Simulation summary

r²SCAN+U run on monoclinic Sr2FeAs2O6 (#12) finished: elastic stiffness constant C46 = -1.4 GPa
r²SCAN+rVV10 run on tetragonal Ag2NiVSe4 (#111) finished: elastic stiffness constant C11 = 51.6 GPa, elastic stiffness constant C12 = 16.2 GPa, elastic stiffness constant C13 = 16.1 GPa, elastic stiffness constant C33 = 66.5 GPa, elastic stiffness constant C44 = 7.4 GPa, elastic stiffness constant C66 = 4.5 GPa
r2SCAN run on triclinic AgS2O7 (#2) finished: elastic stiffness constant C11 = 49.8 GPa, elastic stiffness constant C12 = 29.4 GPa, elastic stiffness constant C13 = 36.1 GPa, elastic stiffness constant C22 = 36.2 GPa, elastic stiffness constant C23 = 24.4 GPa, elastic stiffness constant C33 = 50.3 GPa
r2SCAN run on SrMn2Si2 (I4/mmm) finished: elastic stiffness constant C11 = 149 GPa, elastic stiffness constant C12 = 10.9 GPa, elastic stiffness constant C13 = 36.2 GPa, elastic stiffness constant C33 = 143 GPa, elastic stiffness constant C44 = 66.8 GPa, elastic stiffness constant C66 = 51.5 GPa
r2SCAN run on monoclinic CaH2P4O12 (#14) finished: elastic stiffness constant C44 = 23.4 GPa, elastic stiffness constant C55 = 30.8 GPa, elastic stiffness constant C66 = 26.1 GPa, elastic stiffness constant C15 = 0.7 GPa, elastic stiffness constant C25 = 0.2 GPa, elastic stiffness constant C35 = 11.8 GPa
r2SCAN run on rhombohedral Ag3Ga2Al6 (#166) finished: elastic stiffness constant C11 = 106 GPa, elastic stiffness constant C12 = 89.0 GPa, elastic stiffness constant C13 = 70.7 GPa, elastic stiffness constant C33 = 152 GPa, elastic stiffness constant C44 = 23.0 GPa, elastic stiffness constant C14 = -2.7 GPa
r2SCAN run on monoclinic La4Ir2Cu (#12) finished: elastic stiffness constant C46 = 1.1 GPa
r²SCAN+rVV10 run on monoclinic Ba3GeN (#12) finished: elastic stiffness constant C11 = 57.7 GPa, elastic stiffness constant C12 = 18.7 GPa, elastic stiffness constant C13 = 14.8 GPa, elastic stiffness constant C22 = 47.1 GPa, elastic stiffness constant C23 = 16.1 GPa, elastic stiffness constant C33 = 56.0 GPa
r2SCAN run on triclinic K2Si4O9 (#2) finished: elastic stiffness constant C11 = 69.1 GPa, elastic stiffness constant C12 = 11.2 GPa, elastic stiffness constant C13 = -4.3 GPa, elastic stiffness constant C22 = 45.2 GPa, elastic stiffness constant C23 = 18.8 GPa, elastic stiffness constant C33 = 58.1 GPa
r2SCAN run on cubic CuV2S4 (#216) finished: elastic stiffness constant C11 = 145 GPa, elastic stiffness constant C12 = 80.5 GPa, elastic stiffness constant C44 = 50.3 GPa
r²SCAN+rVV10 run on chalcopyrite CuGaTe2 (#122) finished: elastic stiffness constant C11 = 81.9 GPa, elastic stiffness constant C12 = 45.6 GPa, elastic stiffness constant C13 = 45.6 GPa, elastic stiffness constant C33 = 81.5 GPa, elastic stiffness constant C44 = 38.0 GPa, elastic stiffness constant C66 = 38.4 GPa
r2SCAN run on NbWIr2 (P4/mmm) finished: elastic stiffness constant C11 = 430 GPa, elastic stiffness constant C12 = 289 GPa, elastic stiffness constant C13 = 216 GPa, elastic stiffness constant C33 = 544 GPa, elastic stiffness constant C44 = 184 GPa, elastic stiffness constant C66 = 235 GPa
r²SCAN+rVV10 run on orthorhombic Sr3InAs3 (#62) finished: elastic stiffness constant C11 = 64.4 GPa, elastic stiffness constant C12 = 29.9 GPa, elastic stiffness constant C13 = 26.0 GPa, elastic stiffness constant C22 = 93.8 GPa, elastic stiffness constant C23 = 26.4 GPa, elastic stiffness constant C33 = 64.3 GPa
r2SCAN run on K4Ru(NO2)6 (R-3) finished: elastic stiffness constant C11 = 37.2 GPa, elastic stiffness constant C12 = 11.2 GPa, elastic stiffness constant C13 = 12.4 GPa, elastic stiffness constant C33 = 32.3 GPa, elastic stiffness constant C44 = 11.9 GPa, elastic stiffness constant C14 = 2.3 GPa
r2SCAN run on orthorhombic HfZr2IrAu2Al3 (#38) finished: elastic stiffness constant C11 = 236 GPa, elastic stiffness constant C12 = 127 GPa, elastic stiffness constant C13 = 121 GPa, elastic stiffness constant C22 = 235 GPa, elastic stiffness constant C23 = 102 GPa, elastic stiffness constant C33 = 236 GPa
r2SCAN run on triclinic Ag4InF7 (#2) finished: elastic stiffness constant C11 = 145 GPa, elastic stiffness constant C12 = 34.8 GPa, elastic stiffness constant C13 = 58.9 GPa, elastic stiffness constant C22 = 46.7 GPa, elastic stiffness constant C23 = 30.2 GPa, elastic stiffness constant C33 = 83.2 GPa
r2SCAN run on monoclinic CuV2O6 (#15) finished: elastic stiffness constant C11 = 153 GPa, elastic stiffness constant C12 = 59.9 GPa, elastic stiffness constant C13 = 46.9 GPa, elastic stiffness constant C22 = 90.1 GPa, elastic stiffness constant C23 = 41.2 GPa, elastic stiffness constant C33 = 110 GPa
r2SCAN run on triclinic SrMgSn(PO4)2 (#2) finished: elastic stiffness constant C44 = 23.6 GPa, elastic stiffness constant C55 = 28.2 GPa, elastic stiffness constant C66 = 30.0 GPa, elastic stiffness constant C14 = 1.4 GPa, elastic stiffness constant C15 = -25.2 GPa, elastic stiffness constant C16 = 14.9 GPa
r2SCAN run on monoclinic BaGeV2O8 (#12) finished: elastic stiffness constant C46 = -5.8 GPa
r2SCAN run on LuV6Sn6 (P6/mmm) finished: elastic stiffness constant C11 = 255 GPa, elastic stiffness constant C12 = 76.2 GPa, elastic stiffness constant C13 = 59.6 GPa, elastic stiffness constant C33 = 267 GPa, elastic stiffness constant C44 = 77.8 GPa
r2SCAN run on monoclinic Au5Ga (#11) (remark: elastically unstable) finished: elastic stiffness constant C44 = 9.6 GPa, elastic stiffness constant C55 = 9.6 GPa, elastic stiffness constant C66 = 9.1 GPa, elastic stiffness constant C15 = 6.5 GPa, elastic stiffness constant C25 = 0.2 GPa, elastic stiffness constant C35 = 3.0 GPa
r2SCAN run on tetragonal Zr5Mn4Fe (#123) finished: elastic stiffness constant C11 = 138 GPa, elastic stiffness constant C12 = 45.5 GPa, elastic stiffness constant C13 = 67.8 GPa, elastic stiffness constant C33 = 89.7 GPa, elastic stiffness constant C44 = 41.2 GPa, elastic stiffness constant C66 = 28.0 GPa
r2SCAN run on monoclinic Sr4Ni3C5 (#12) finished: elastic stiffness constant C46 = -1.0 GPa
r2SCAN run on TaAl (Cmmm) finished: elastic stiffness constant C11 = 188 GPa, elastic stiffness constant C12 = 185 GPa, elastic stiffness constant C13 = 132 GPa, elastic stiffness constant C22 = 245 GPa, elastic stiffness constant C23 = 98.7 GPa, elastic stiffness constant C33 = 243 GPa
r2SCAN run on orthorhombic Y3Ir2Si2 (#63) finished: elastic stiffness constant C11 = 234 GPa, elastic stiffness constant C12 = 82.1 GPa, elastic stiffness constant C13 = 103 GPa, elastic stiffness constant C22 = 193 GPa, elastic stiffness constant C23 = 81.6 GPa, elastic stiffness constant C33 = 185 GPa
r2SCAN run on orthorhombic FeCoP2 (#26) finished: elastic stiffness constant C11 = 339 GPa, elastic stiffness constant C12 = 136 GPa, elastic stiffness constant C13 = 107 GPa, elastic stiffness constant C22 = 387 GPa, elastic stiffness constant C23 = 106 GPa, elastic stiffness constant C33 = 439 GPa
r2SCAN run on tetragonal Y2Ir5ZnB2 (#127) finished: elastic stiffness constant C11 = 274 GPa, elastic stiffness constant C12 = 200 GPa, elastic stiffness constant C13 = 163 GPa, elastic stiffness constant C33 = 287 GPa, elastic stiffness constant C44 = 104 GPa, elastic stiffness constant C66 = 108 GPa
r²SCAN+rVV10 run on tetragonal La8GeSb5 (#82) finished: elastic stiffness constant C16 = 1.2 GPa
r2SCAN run on orthorhombic Zr6O2N (#58) finished: elastic stiffness constant C11 = 308 GPa, elastic stiffness constant C12 = 97.0 GPa, elastic stiffness constant C13 = 94.3 GPa, elastic stiffness constant C22 = 321 GPa, elastic stiffness constant C23 = 88.9 GPa, elastic stiffness constant C33 = 323 GPa
r2SCAN run on Sr3Al2O5Cl2 (P212121) finished: elastic stiffness constant C44 = 37.5 GPa, elastic stiffness constant C55 = 36.6 GPa, elastic stiffness constant C66 = 36.1 GPa
r²SCAN+rVV10 run on tetragonal Ca4LaSe5 (#139) finished: elastic stiffness constant C11 = 106 GPa, elastic stiffness constant C12 = 52.0 GPa, elastic stiffness constant C13 = 18.9 GPa, elastic stiffness constant C33 = 132 GPa, elastic stiffness constant C44 = 27.4 GPa, elastic stiffness constant C66 = 60.6 GPa
r2SCAN run on triclinic Gd2MoO3(SeO3)3 (#2) finished: elastic stiffness constant C44 = 18.3 GPa, elastic stiffness constant C55 = 30.1 GPa, elastic stiffness constant C66 = 47.1 GPa, elastic stiffness constant C14 = 0.9 GPa, elastic stiffness constant C15 = 7.7 GPa, elastic stiffness constant C16 = -13.4 GPa